First-principles data

## Nb1 O5 Ta1 (P21/m)
r²SCAN results
volume: 13.9 Å3/atom

## C3 In6 S1 Te2 (Cm)
MACE-MPA-0 (machine-learned potential) results
bulk modulus K: 33 GPa

## erniggliite (Tl2As2SnS6), neutral S on the Tl site, 33-atom cell
HSE06@PBE results
computed gap between the highest occupied and lowest unoccupied levels: 0.970 eV
net μ_spin per cell: 1 μ_B
largest local magnetic moment (spin contribution): 0.240 μ_B

## SnSi3 (R3m), neutral Sn vacancy, 28-atom cell, Sn-rich
PBE results
remark: doubtful: it includes the strain energy of another functional's geometry
formation energy: 1.84 eV

## α-Ga2O3 (R-3c), (0001) surface, 4.5 Å film
PBE+D3(BJ) results
valence band maximum below the vacuum level: 6.19 eV

## Ca1 Ge1, film, in (001) orientation,, about 8 Å thick, with Gd for the outermost Ca
PBE results
remark: doubtful
average DOS within approximately ±0.2 eV of the Fermi level: 0.473 states/eV per atom
spin polarisation near the Fermi level: 56.40 %

## tin monocarbide (P63mc)
PBEsol results
lattice constant a: 3.556 Å
lattice parameter c: 11.62 Å

## WN (P63mc), (10-10) surface, 7.5 Å film
PBEsol results
γ_surf: 1.61 J/m²